{"compound": "TaCsOF4", "space_group": "C2/m", "method": "r2SCAN", "V/N [Å³/atom]": 17.6}